* Pca2_1 HfO2 (111) slab in vacuum (5 cation layers), c-axis polarization, 45 Å² cell, 4 H2O added to each surface, 1 H⁺ relocated from the positively poled to the negatively poled surface: r²SCAN+rVV10 (remark: not checked against measurements) surface energy (mean of both faces, relative to the crystal and free H2O at 0 K) -0.29 J/m², energy relative to the bulk monoclinic (P21/c) phase and free H2O at 0 K -37.7 meV per cation, energy of the crystal that it was cut from relative to the bulk monoclinic (P21/c) phase 44.8 meV per cation, energy change from the bare film (per cell, taking up H2O, negative if favorable) -11.535 eV
* free-standing (110) slab of tetragonal (P42/nmc) Hf0.5Zr0.5O2 with 6 cation layers, indexed on a 3.6 × 3.6 × 5.2 Å cell, Hf and Zr in alternate planes, at +3% biaxial strain, bare, held to its symmetry: one-shot HSE06 on r²SCAN+rVV10 orbitals and geometries (remark: not checked against measurements; keeps its phase only while its symmetry is held) surface energy (mean of both faces, relative to the equally strained crystal) 2.01 J/m², energy relative to the bulk monoclinic (P21/c) phase without strain 780.3 meV per cation
* substrate-free ZrO2 film 6 cation layers thick, cut parallel to the (001) plane of the monoclinic P21/c crystal, biaxially strained by -1.5%, no adsorbates: PBEsol on r²SCAN+rVV10 geometries (remark: not checked against measurements) surface energy (mean of both faces, relative to the equally strained crystal) 1.49 J/m², energy relative to the bulk monoclinic (P21/c) phase without strain 417.8 meV per cation, energy of the equally strained crystal that it was cut from relative to the bulk monoclinic (P21/c) phase without strain 13.8 meV per cation, magnitude of the difference between its faces' vacuum levels 0.00 eV